Relaxed structures from a DFT study of an O vacancy holding one H in amorphous In2O3 (in cells of 150 atoms)

They can include metastable forms and reference structures, such as a clean host or a free molecule. Learned potentials proposed many of the starting structures, and made any amorphous part.

A periodic cell (HIn60O89, charge +1), relaxed in r2SCAN:
150
Lattice="12.5495 0 0 0 12.5495 0 0 0 12.5495" pbc="T T T"
O 10.519 7.596 0.025
In 11.537 12.029 0.046
In 9.147 5.967 0.179
O 7.46 4.72 0.274
In 5.686 5.756 0.48
In 12.445 8.236 0.504
H 9.751 1.221 0.572
In 12.333 3.452 0.697
O 3.897 4.652 0.684
In 3.343 9.104 0.678
O 5.256 10.205 0.653
O 1.772 2.232 0.848
O 1.901 7.498 0.882
O 7.623 7.59 0.947
O 11.301 10.041 0.933
In 9.28 9.16 1.022
O 9.909 0.43 1.115
O 1.119 4.961 1.251
In 1.894 12.521 1.307
O 7.433 2.516 1.784
O 1.92 10.294 1.94
In 7.854 0.351 2.006
O 12.459 12.367 2.035
O 8.028 10.668 2.117
O 5.798 12.397 2.112
In 2.679 3.706 2.194
O 9.366 5.699 2.297
O 11.289 2.944 2.55
O 4.299 2.534 2.675
O 5.844 5.835 2.711
O 12.29 8 2.651
O 4.208 8.841 2.698
In 9.144 3.604 2.75
In 5.913 10.231 2.789
In 12.357 10.264 2.812
In 1.404 6.706 2.931
In 11.005 0.811 3.055
O 9.438 8.278 3.078
In 7.674 6.891 3.209
O 2.562 0.166 3.288
In 5.94 3.561 3.297
O 9.086 1.377 3.509
In 4.588 0.663 3.635
O 2.963 5.396 3.554
In 10.778 6.734 3.744
In 4.399 7.035 3.709
O 10.545 11.106 3.691
O 6.81 8.732 4.03
In 2.763 10.068 3.967
O 7.685 4.081 4.105
In 8.681 10 4.094
O 1.483 2.955 4.215
O 4.647 11.132 4.258
O 0.177 5.741 4.401
O 2.364 7.961 4.478
O 6.217 1.703 4.566
In 12.035 3.703 4.555
O 10.229 4.73 4.569
O 0.704 10.718 4.716
In 1.563 0.884 4.948
O 7.506 11.575 4.922
O 11.915 0.979 5.005
In 8.086 1 5.286
O 4.646 4.01 5.322
O 7.633 6.443 5.391
In 2.571 4.274 5.492
O 11.152 7.678 5.617
In 11.311 11.447 5.559
O 4.877 7.189 5.747
O 3.796 0.861 5.867
In 8.585 4.593 5.895
O 8.822 9.471 6.147
O 3.122 10.112 6.191
In 5.355 2.264 6.427
In 0.275 6.831 6.406
In 4.792 11.441 6.359
O 9.062 2.443 6.481
In 7.025 8.14 6.48
O 9.687 12.427 6.497
O 11.862 3.411 6.639
In 3.136 7.979 6.584
In 5.511 5.367 6.679
O 1.37 0.059 6.839
O 2.071 5.868 6.813
In 10.953 1.555 7.025
O 6.365 0.275 7.132
O 6.793 3.711 7.056
In 1.246 10.522 7.094
In 7.932 11.203 7.073
O 2.283 3.103 7.247
O 11.617 10.296 7.218
In 10.323 8.465 7.336
O 6.071 9.97 7.329
O 1.247 8.396 7.501
In 2.769 1.192 7.943
O 9.169 4.851 7.911
O 6.248 6.725 8.059
O 8.523 7.75 8.121
In 11.23 4.528 8.304
O 11.611 6.588 8.318
O 4.256 5.072 8.402
O 4.677 2.177 8.498
In 8.305 2.776 8.45
O 11.839 0.511 8.597
O 3.745 8.497 8.594
O 3.929 11.879 8.672
In 2.213 4.645 8.782
O 8.575 10.846 8.993
In 5.788 0.599 9.238
In 7.795 5.859 9.193
In 11.34 11.07 9.216
O 10.394 2.783 9.262
In 4.979 10.056 9.324
O 0.998 10.574 9.269
O 10.585 9.066 9.444
O 0.348 3.99 9.496
O 7.787 1.076 9.555
In 4.698 6.92 9.61
In 1.81 8.544 9.713
In 8.417 8.922 9.848
In 0.016 1.942 9.905
In 5.151 3.824 9.917
O 7.327 3.87 9.913
O 2.043 1.205 10
O 2.563 6.55 10.173
O 6.238 8.56 10.166
In 11.067 7.249 10.359
O 5.993 11.515 10.536
O 9.015 6.716 10.64
In 2.319 11.668 10.572
O 3.038 3.95 10.695
O 5.708 5.663 10.848
In 8.318 11.935 10.792
O 10.421 11.877 10.897
O 0.318 7.94 11.049
O 3.171 9.765 11.039
O 5.319 2.156 11.344
In 9.889 2.857 11.329
In 3.158 2.193 11.752
O 8.249 9.84 11.774
O 11.778 1.899 11.868
In 2.556 5.81 12.145
O 0.936 11.821 12.085
In 7.251 2.687 12.172
O 10.767 4.562 12.239
In 6.377 8.744 12.241
O 3.469 0.142 12.32
O 7.424 0.42 12.424
O 4.613 7.514 12.52
In 5.465 12.197 12.529

A periodic cell (HIn60O89, charge +1), relaxed in HSE06:
150
Lattice="12.5495 0 0 0 12.5495 0 0 0 12.5495" pbc="T T T"
O 4.65 7.544 0.042
O 10.511 7.59 0.008
In 11.501 11.98 0.058
In 9.138 5.969 0.172
O 7.443 4.745 0.263
In 5.663 5.752 0.502
In 12.433 8.199 0.505
H 9.762 1.228 0.564
In 12.313 3.453 0.702
O 3.872 4.679 0.717
In 3.341 9.089 0.715
O 5.256 10.207 0.683
O 1.785 2.232 0.855
O 1.888 7.482 0.885
O 7.644 7.613 0.945
O 11.302 10.014 0.939
In 9.275 9.152 1.015
O 9.917 0.438 1.1
O 1.106 4.939 1.245
In 1.867 12.546 1.331
O 7.467 2.518 1.783
In 7.859 0.345 1.992
O 1.931 10.303 1.964
O 12.434 12.347 2.04
O 8.034 10.668 2.111
O 5.806 12.408 2.118
In 2.675 3.71 2.196
O 9.353 5.707 2.296
O 11.285 2.934 2.563
O 12.291 7.989 2.646
O 4.303 2.564 2.696
In 9.156 3.615 2.738
O 5.85 5.84 2.729
O 4.208 8.83 2.735
In 5.908 10.244 2.807
In 12.367 10.252 2.814
In 1.393 6.699 2.946
In 11.005 0.804 3.068
O 9.447 8.28 3.076
In 7.677 6.916 3.187
O 2.547 0.238 3.287
In 5.954 3.554 3.304
O 9.086 1.343 3.502
In 4.58 0.676 3.625
O 2.941 5.388 3.56
In 4.385 7.009 3.72
O 10.567 11.081 3.706
In 10.768 6.743 3.762
O 6.825 8.75 4.02
In 2.763 10.03 3.979
O 7.698 4.047 4.096
In 8.695 10.007 4.074
O 4.621 11.15 4.249
O 1.463 2.967 4.256
O 0.158 5.757 4.408
O 2.365 7.934 4.492
O 6.211 1.703 4.561
In 12.03 3.727 4.559
O 10.227 4.735 4.555
O 0.715 10.684 4.713
O 7.532 11.575 4.902
In 1.566 0.901 4.966
O 11.925 0.946 5.011
In 8.079 0.997 5.275
O 4.631 4.014 5.35
O 7.68 6.465 5.352
In 2.568 4.26 5.516
O 11.165 7.671 5.641
In 11.332 11.443 5.559
O 4.868 7.157 5.752
O 3.809 0.879 5.857
In 8.578 4.593 5.865
O 8.836 9.476 6.125
O 3.132 10.079 6.18
In 4.779 11.45 6.348
In 5.361 2.266 6.417
In 0.284 6.845 6.432
In 7.036 8.131 6.44
O 9.041 2.42 6.488
O 9.704 12.408 6.5
O 11.841 3.389 6.625
In 3.151 7.971 6.6
In 5.484 5.352 6.719
O 1.413 0.039 6.836
O 2.052 5.846 6.825
In 10.928 1.548 7.029
O 6.796 3.721 7.014
In 7.938 11.192 7.034
O 6.405 0.279 7.081
In 1.276 10.511 7.087
O 11.654 10.31 7.221
O 2.307 3.084 7.271
In 10.318 8.496 7.318
O 6.076 9.948 7.261
O 1.278 8.391 7.523
O 9.2 4.863 7.847
In 2.805 1.171 7.945
O 6.256 6.724 8.056
O 8.523 7.782 8.101
In 11.24 4.519 8.284
O 11.609 6.578 8.335
In 8.292 2.803 8.445
O 4.251 5.07 8.431
O 4.714 2.158 8.505
O 4.027 11.846 8.517
O 11.841 0.536 8.604
O 3.764 8.495 8.624
In 2.221 4.622 8.795
O 8.382 10.848 9.004
In 7.867 5.893 9.106
In 5.83 0.557 9.165
O 10.367 2.812 9.248
In 5.052 10.049 9.245
In 11.428 11.082 9.221
O 1.034 10.583 9.271
O 10.553 9.119 9.403
O 0.351 3.964 9.461
O 7.779 1.11 9.564
In 4.711 6.909 9.622
In 1.835 8.541 9.747
O 7.305 3.968 9.832
In 8.393 8.936 9.841
In 0.053 1.939 9.906
In 5.153 3.815 9.942
O 2.073 1.146 9.992
O 2.554 6.549 10.201
O 6.228 8.557 10.183
In 11.05 7.311 10.33
O 5.92 11.531 10.53
O 9.022 6.735 10.61
In 2.296 11.644 10.65
O 3.001 3.914 10.705
In 8.318 11.952 10.784
O 5.559 5.63 10.92
O 10.423 11.838 10.877
O 0.283 7.999 11.036
O 3.1 9.755 11.11
In 9.886 2.866 11.309
O 5.325 2.223 11.411
O 11.782 1.943 11.837
In 3.174 2.179 11.769
O 8.245 9.839 11.768
In 2.553 5.785 12.146
O 0.899 11.884 12.109
In 7.269 2.696 12.197
O 3.464 0.137 12.344
O 10.732 4.543 12.281
In 6.376 8.759 12.257
O 7.412 0.392 12.42
In 5.459 12.181 12.536

A periodic cell (HIn60O89, charge +1), relaxed in r2SCAN:
150
Lattice="12.5495 0 0 0 12.5495 0 0 0 12.5495" pbc="T T T"
In 5.481 12.178 0.014
In 8.776 6.215 0.2
O 10.457 7.553 0.15
In 11.427 12.031 0.163
O 7.191 4.846 0.379
In 5.428 5.8 0.631
In 12.43 8.184 0.575
O 3.646 4.753 0.692
In 3.313 8.991 0.668
O 5.235 10.198 0.672
O 1.866 2.245 0.883
In 0.038 3.361 0.89
O 1.877 7.34 0.929
O 11.319 10.018 0.987
O 7.536 7.773 1.079
In 9.285 9.238 1.089
O 9.958 0.475 1.195
In 1.902 12.482 1.302
O 7.504 2.6 1.814
In 8 0.407 1.91
O 1.936 10.261 1.938
O 0.909 4.78 2.09
O 12.519 12.346 2.131
O 5.915 12.439 2.109
O 9.262 5.667 2.192
O 8.049 10.675 2.196
In 2.728 3.705 2.359
O 4.435 2.608 2.647
O 11.291 2.954 2.578
O 4.262 8.76 2.625
O 12.337 8.018 2.716
In 9.17 3.62 2.821
O 5.851 5.847 2.807
In 5.952 10.201 2.759
In 12.366 10.276 2.882
In 10.978 0.813 3.036
In 1.442 6.657 3.048
O 9.418 8.273 3.147
O 2.63 0.255 3.231
In 7.685 6.915 3.29
In 5.977 3.637 3.487
In 4.649 0.693 3.597
O 9.083 1.442 3.564
O 3.092 5.399 3.714
In 10.842 6.84 3.791
In 4.426 7.084 3.819
O 10.568 11.09 3.805
In 2.773 10.046 3.969
O 6.811 8.736 4.123
In 8.693 10.051 4.181
O 4.645 11.11 4.164
O 1.565 2.951 4.309
O 7.762 4.014 4.293
In 12.125 3.788 4.52
O 10.277 4.857 4.464
O 2.425 7.984 4.503
O 0.214 5.826 4.588
O 6.183 1.733 4.671
O 0.774 10.764 4.737
In 1.585 0.859 4.915
O 11.929 1.049 5.006
O 7.457 11.614 5.021
In 8.081 1.059 5.297
O 4.788 4.006 5.454
O 7.614 6.383 5.51
In 2.656 4.311 5.569
O 11.158 7.806 5.632
In 11.368 11.579 5.638
O 3.783 0.808 5.843
O 4.9 7.222 5.822
In 8.829 4.664 5.961
O 8.806 9.53 6.221
O 3.179 10.105 6.221
In 4.862 11.422 6.243
O 9.675 0.003 6.51
In 0.23 6.851 6.488
In 7.042 8.193 6.522
In 5.304 2.203 6.555
O 8.876 2.55 6.572
O 11.605 3.611 6.602
In 3.15 7.957 6.678
O 1.343 0.017 6.802
In 5.623 5.41 6.754
O 2.061 5.904 6.845
In 10.887 1.7 7.082
In 1.272 10.503 7.124
In 7.942 11.296 7.138
O 6.251 0.253 7.209
O 2.291 3.085 7.225
O 11.617 10.343 7.245
In 10.353 8.523 7.391
O 6.088 10.019 7.354
O 1.254 8.414 7.543
O 6.465 3.636 7.819
In 2.642 1.138 7.958
O 9.01 4.852 8.08
O 6.223 6.859 8.072
O 8.552 7.811 8.166
O 4.173 5.193 8.333
O 11.555 6.674 8.265
O 11.886 0.501 8.529
O 4.47 2.035 8.54
In 11.176 4.636 8.507
In 8.268 2.796 8.624
In 2.17 4.667 8.731
O 3.723 8.503 8.694
O 3.806 11.835 8.897
O 8.687 10.943 9.016
O 10.415 2.66 9.132
In 5.676 0.557 9.323
In 7.756 6.055 9.267
In 4.987 10.066 9.271
O 0.971 10.572 9.309
In 11.337 11.104 9.251
O 0.378 3.858 9.361
O 7.692 1.015 9.466
O 10.606 9.082 9.534
In 5.052 3.781 9.666
In 4.693 6.911 9.726
In 1.752 8.541 9.779
In 12.537 1.875 9.921
In 8.432 9.055 9.877
O 1.988 1.204 10.034
O 2.541 6.55 10.145
O 6.248 8.621 10.148
O 6.018 5.46 10.496
In 10.965 7.224 10.477
O 3.072 3.946 10.61
O 6.017 11.478 10.589
In 2.284 11.646 10.629
O 8.148 3.467 10.739
O 10.689 5.185 10.696
O 8.67 7.085 10.813
In 8.353 12.054 10.817
O 10.459 12.037 10.899
In 10.103 3.292 11.137
O 0.276 7.897 11.125
O 5.272 2.229 11.227
O 2.993 9.716 11.203
In 3.126 2.195 11.689
O 8.27 9.986 11.838
O 11.692 2.263 11.892
H 0.61 4.753 12.046
In 2.202 5.667 12.008
O 0.825 12.082 12.061
In 6.409 8.833 12.199
O 3.487 0.155 12.322
In 6.978 2.794 12.347
O 4.686 7.494 12.264
O 7.381 0.589 12.379

A periodic cell (HIn60O89, charge +1), relaxed in HSE06:
150
Lattice="12.5495 0 0 0 12.5495 0 0 0 12.5495" pbc="T T T"
In 11.435 11.943 0.132
In 5.422 12.124 0.052
In 9.022 6.166 0.285
O 10.002 4.228 0.514
In 5.392 5.458 0.517
In 12.469 8.182 0.575
O 3.498 4.627 0.696
In 3.364 8.916 0.715
O 5.289 10.117 0.698
O 1.696 2.242 0.882
In 12.335 3.427 0.869
O 6.89 4.03 0.917
O 1.874 7.312 0.958
O 11.318 9.968 1.008
O 9.966 0.346 1.146
In 9.304 9.207 1.122
O 7.652 7.743 1.165
In 1.844 12.454 1.343
In 8.034 0.112 1.838
O 1.931 10.237 1.992
O 5.905 12.454 2.103
O 0.763 4.71 2.175
O 8.002 10.597 2.225
O 12.47 12.299 2.161
In 2.594 3.613 2.364
O 9.204 5.944 2.371
In 9.361 3.86 2.596
O 4.384 2.656 2.745
O 11.286 2.858 2.698
O 12.341 8.001 2.709
O 4.214 8.74 2.715
O 5.797 5.882 2.812
In 5.895 10.165 2.783
In 12.346 10.257 2.906
In 10.892 0.766 3.027
In 1.424 6.615 3.043
O 2.603 0.329 3.225
O 9.464 8.401 3.192
O 8.877 1.398 3.289
In 7.613 7.013 3.27
In 5.861 3.802 3.537
In 4.63 0.724 3.607
O 3.055 5.363 3.715
In 10.817 6.925 3.835
O 10.518 11.098 3.826
In 4.397 7.045 3.897
O 7.823 3.906 3.967
In 2.762 9.987 3.997
O 6.789 8.758 4.126
O 4.609 11.131 4.15
In 8.651 10.027 4.244
O 1.561 2.942 4.368
O 10.305 4.902 4.425
In 12.156 3.839 4.468
O 0.205 5.873 4.614
O 2.42 7.935 4.583
O 6.176 1.766 4.674
O 0.764 10.721 4.764
In 1.534 0.843 4.901
O 11.879 0.95 4.998
In 8.075 1.026 5.147
O 7.417 11.59 5.05
O 4.808 4.04 5.506
O 7.526 6.312 5.514
In 2.668 4.314 5.596
O 11.226 7.955 5.612
In 11.351 11.526 5.645
In 8.741 4.575 5.749
O 3.816 0.782 5.841
O 4.958 7.188 5.922
O 3.212 10.103 6.239
In 4.896 11.402 6.225
O 8.753 9.455 6.289
In 0.341 7.003 6.402
O 8.811 2.495 6.455
O 11.605 3.521 6.501
O 9.627 12.513 6.475
In 5.316 2.158 6.553
In 7.082 8.075 6.706
O 1.37 0.029 6.798
O 2.097 5.939 6.845
In 3.236 7.975 6.754
In 5.656 5.37 6.883
In 10.842 1.664 7.021
In 1.31 10.524 7.131
In 7.913 11.263 7.153
O 6.253 0.199 7.3
O 2.264 3.143 7.275
O 11.64 10.363 7.286
In 10.382 8.533 7.407
O 6.074 9.946 7.359
O 1.349 8.462 7.586
O 6.415 3.552 7.839
O 9.003 4.825 7.812
In 2.593 1.182 7.969
O 11.646 6.737 8.131
In 11.126 4.689 8.24
O 6.407 6.639 8.315
O 8.662 7.75 8.309
O 4.17 5.225 8.402
O 11.845 0.552 8.512
O 4.425 1.996 8.488
In 8.266 2.803 8.538
In 2.113 4.765 8.73
O 3.831 8.45 8.755
O 3.82 11.802 9.011
O 10.364 2.742 9.069
O 8.475 10.893 9.077
O 0.263 4.028 9.297
In 5.039 10.08 9.31
O 1.023 10.591 9.316
In 11.447 11.13 9.28
In 5.63 0.574 9.374
In 8.107 5.912 9.398
O 10.606 9.119 9.552
O 7.611 1.221 9.736
In 4.875 3.726 9.67
In 12.493 2.011 9.825
In 1.908 8.569 9.809
In 4.81 6.865 9.858
O 1.901 1.187 10.023
In 8.443 8.999 9.998
O 10.304 5.481 10.196
O 2.592 6.551 10.2
O 6.204 8.645 10.222
In 11.229 7.289 10.326
O 8.11 3.814 10.518
O 2.892 3.873 10.583
O 6.042 11.536 10.664
In 2.302 11.646 10.67
In 8.32 12.04 10.833
O 5.667 5.23 10.9
O 10.43 11.949 10.881
O 5.127 2.104 11.124
In 10.129 3.59 11.072
O 8.167 7.042 11.126
O 0.397 8.001 11.121
O 3.035 9.717 11.274
In 2.974 2.173 11.725
O 11.701 2.394 11.718
In 6.974 2.7 11.898
O 8.28 9.978 11.903
In 2.164 5.626 12.004
H 0.473 4.956 12.075
O 0.829 11.975 12.101
In 6.469 8.642 12.274
O 3.442 0.159 12.384
O 4.753 7.377 12.444
O 7.367 0.676 12.45
O 10.559 7.553 12.52

A periodic cell (HIn60O89, charge +1), relaxed in r2SCAN:
150
Lattice="12.5495 0 0 0 12.5495 0 0 0 12.5495" pbc="T T T"
O 10.509 7.615 0.125
In 11.445 12.083 0.147
In 5.462 12.161 0.051
In 8.942 6.208 0.223
O 7.287 4.803 0.366
In 5.477 5.774 0.496
In 12.464 8.284 0.551
O 3.767 4.673 0.666
In 3.352 9.04 0.679
O 5.263 10.197 0.725
O 1.879 2.139 0.918
In 12.502 3.091 0.922
O 1.91 7.412 0.917
O 11.317 10.069 1.013
H 7.438 4.128 1.093
O 7.578 7.698 1.058
In 9.3 9.258 1.088
O 9.973 0.438 1.236
O 1.036 4.84 1.223
In 1.923 12.423 1.329
O 7.721 2.656 1.49
In 8.003 0.417 1.915
O 1.94 10.246 1.944
O 5.916 12.476 2.149
In 2.725 3.682 2.241
O 9.309 5.687 2.245
O 8.047 10.673 2.2
O 12.542 12.379 2.166
O 11.353 2.91 2.674
O 12.33 8.024 2.682
O 4.254 8.814 2.686
O 4.406 2.611 2.753
In 9.234 3.586 2.785
O 5.831 5.855 2.755
In 5.963 10.242 2.833
In 12.358 10.287 2.898
In 1.452 6.722 2.972
In 10.94 0.747 3.088
O 9.426 8.28 3.124
O 2.662 0.171 3.273
In 7.669 6.924 3.271
O 9.035 1.46 3.558
In 5.859 3.735 3.613
O 3.025 5.38 3.583
In 4.666 0.693 3.676
In 10.821 6.772 3.707
In 4.426 7.085 3.807
O 10.569 11.111 3.841
In 2.801 10.066 3.984
O 6.812 8.72 4.122
O 1.534 2.949 4.19
O 7.747 4.051 4.162
In 8.708 10.021 4.177
O 4.683 11.132 4.27
O 0.213 5.731 4.388
O 10.269 4.788 4.499
O 2.417 7.957 4.491
In 12.076 3.687 4.623
O 6.183 1.786 4.733
O 0.767 10.758 4.741
In 1.552 0.837 4.882
O 11.905 1.065 5.033
O 7.482 11.597 4.998
In 8.061 1.037 5.314
O 4.737 4.047 5.485
In 2.608 4.287 5.483
O 7.528 6.355 5.507
O 11.159 7.744 5.549
In 11.36 11.588 5.685
O 4.89 7.192 5.839
O 3.796 0.816 5.896
In 8.758 4.66 5.918
O 8.803 9.478 6.214
O 3.152 10.068 6.212
In 0.24 6.825 6.388
In 4.781 11.433 6.394
O 9.65 12.537 6.541
In 5.292 2.22 6.611
O 8.858 2.543 6.564
In 7.029 8.145 6.572
O 11.661 3.554 6.672
In 3.139 7.938 6.667
O 1.329 0.001 6.775
In 5.582 5.407 6.826
O 2.047 5.866 6.781
In 10.848 1.687 7.136
In 1.255 10.473 7.089
In 7.915 11.231 7.1
O 2.3 3.074 7.167
O 11.61 10.288 7.234
O 6.336 0.291 7.273
In 10.35 8.438 7.348
O 6.063 9.98 7.372
O 1.248 8.377 7.515
O 6.442 3.644 7.837
In 2.622 1.134 7.939
O 9.054 4.87 7.993
O 11.58 6.689 8.177
O 6.239 6.769 8.201
O 8.541 7.745 8.156
O 4.138 5.184 8.415
O 11.854 0.46 8.521
In 11.184 4.648 8.51
O 4.443 2.044 8.587
In 8.298 2.822 8.608
In 2.148 4.631 8.711
O 3.717 8.457 8.688
O 3.864 11.812 8.72
O 8.535 10.932 9.025
O 10.398 2.687 9.23
In 11.377 11.05 9.25
In 5.689 0.566 9.342
O 0.392 3.825 9.349
In 4.947 10.047 9.338
O 0.994 10.554 9.275
In 7.782 5.905 9.354
O 10.547 9.084 9.482
O 7.643 1.241 9.838
In 5.007 3.786 9.758
In 4.669 6.922 9.789
In 1.771 8.523 9.752
In 8.381 8.995 9.843
In 12.475 1.862 9.906
O 1.966 1.143 10.013
O 2.49 6.525 10.235
O 6.22 8.605 10.193
In 10.995 7.283 10.441
O 8.072 3.878 10.466
O 10.897 5.253 10.615
O 5.959 11.485 10.602
In 2.267 11.627 10.618
O 2.961 3.917 10.682
O 5.827 5.476 10.748
O 8.685 7.035 10.827
In 8.367 11.966 10.835
O 10.461 11.928 10.894
O 0.267 8.048 11.1
O 3.095 9.738 11.133
O 5.267 2.186 11.232
In 10.082 3.5 11.305
In 3.101 2.127 11.678
O 11.706 2.126 11.845
O 8.273 9.932 11.826
In 7.246 2.519 11.917
In 2.277 5.654 12.117
O 0.85 11.95 12.102
In 6.432 8.821 12.246
O 3.478 0.112 12.315
O 4.675 7.538 12.335
O 7.402 0.425 12.414

A periodic cell (HIn60O89, charge +1), relaxed in HSE06:
150
Lattice="12.5495 0 0 0 12.5495 0 0 0 12.5495" pbc="T T T"
O 10.498 7.596 0.121
In 11.455 12.015 0.147
In 5.461 12.151 0.051
In 8.93 6.189 0.239
O 7.259 4.818 0.391
In 5.465 5.771 0.51
In 12.446 8.246 0.559
O 3.753 4.703 0.685
In 3.345 9.028 0.708
O 5.272 10.196 0.739
O 1.873 2.152 0.916
In 12.492 3.088 0.917
O 1.894 7.407 0.943
O 11.322 10.032 1.026
H 7.433 4.091 1.054
O 7.59 7.711 1.052
In 9.293 9.247 1.094
O 10.004 0.386 1.23
O 1.032 4.824 1.207
In 1.916 12.428 1.347
O 7.828 2.642 1.386
In 8.026 0.421 1.869
O 1.964 10.263 1.98
O 5.933 12.51 2.132
In 2.723 3.687 2.233
O 8.045 10.679 2.206
O 12.539 12.342 2.172
O 9.275 5.71 2.276
O 11.348 2.901 2.672
In 9.237 3.597 2.744
O 12.329 8.015 2.683
O 4.247 8.792 2.704
O 4.419 2.668 2.78
O 5.827 5.866 2.794
In 5.961 10.242 2.814
In 12.364 10.273 2.911
In 1.448 6.729 2.99
In 10.946 0.728 3.082
O 9.423 8.301 3.124
O 2.654 0.278 3.266
In 7.665 6.96 3.258
O 9.033 1.43 3.526
In 4.667 0.727 3.636
O 3.009 5.378 3.588
In 5.838 3.784 3.68
In 10.806 6.798 3.729
In 4.415 7.074 3.83
O 10.576 11.088 3.857
In 2.799 10.034 3.996
O 6.813 8.747 4.104
O 1.512 2.966 4.218
O 7.757 3.965 4.152
In 8.697 10.036 4.178
O 4.654 11.15 4.198
O 0.202 5.747 4.388
O 10.264 4.808 4.493
O 2.422 7.944 4.518
In 12.062 3.712 4.604
O 0.794 10.727 4.743
O 6.156 1.778 4.762
In 1.553 0.849 4.902
O 11.918 1.007 5.014
O 7.449 11.604 5.032
In 8.056 1.045 5.278
O 4.727 4.053 5.52
In 2.598 4.283 5.488
O 7.568 6.37 5.454
O 11.205 7.813 5.518
In 11.367 11.575 5.687
O 3.816 0.778 5.921
In 8.739 4.644 5.884
O 4.891 7.168 5.857
O 8.801 9.482 6.207
O 3.2 10.08 6.219
In 4.862 11.424 6.287
In 0.279 6.875 6.358
O 9.644 12.53 6.518
In 5.274 2.196 6.637
O 8.821 2.522 6.566
O 11.63 3.505 6.627
In 7.06 8.114 6.57
In 3.176 7.959 6.7
O 2.046 5.853 6.779
O 1.349 12.547 6.786
In 5.532 5.389 6.888
In 10.809 1.673 7.147
In 1.286 10.476 7.093
In 7.927 11.233 7.102
O 2.36 3.048 7.163
O 11.636 10.296 7.236
O 6.298 0.245 7.313
In 10.36 8.433 7.325
O 6.064 9.959 7.333
O 1.296 8.39 7.518
O 6.414 3.629 7.845
O 9.03 4.87 7.945
In 2.638 1.105 7.966
O 11.575 6.689 8.067
O 8.55 7.752 8.147
O 6.255 6.749 8.209
In 11.182 4.658 8.429
O 11.822 0.466 8.532
O 4.12 5.196 8.463
O 4.444 2.03 8.617
In 8.292 2.838 8.609
In 2.152 4.596 8.693
O 3.734 8.472 8.728
O 3.811 11.81 8.88
O 8.461 10.913 9.035
O 10.385 2.718 9.201
O 0.386 3.817 9.257
In 7.807 5.901 9.343
In 5 10.065 9.276
O 1.009 10.547 9.283
In 11.425 11.039 9.252
In 5.684 0.563 9.373
O 10.54 9.085 9.453
O 7.644 1.248 9.844
In 4.987 3.786 9.793
In 4.675 6.934 9.825
In 1.79 8.534 9.808
In 8.38 8.982 9.843
In 12.448 1.891 9.885
O 1.929 1.149 10.017
O 6.213 8.617 10.198
O 2.513 6.553 10.293
O 8.067 3.895 10.448
In 10.98 7.311 10.444
O 10.929 5.302 10.466
O 5.96 11.477 10.61
In 2.282 11.622 10.634
O 2.938 3.903 10.693
O 5.794 5.474 10.767
O 8.676 7.027 10.825
In 8.378 11.95 10.828
O 10.469 11.865 10.895
O 0.242 8.062 11.104
O 5.267 2.194 11.243
O 3.011 9.72 11.227
In 10.105 3.64 11.319
In 3.072 2.106 11.663
O 11.706 2.228 11.8
O 8.279 9.916 11.826
In 7.272 2.491 11.861
In 2.272 5.651 12.134
O 0.859 11.982 12.113
In 6.434 8.828 12.247
O 3.484 0.124 12.338
O 7.403 0.402 12.389
O 4.703 7.55 12.38
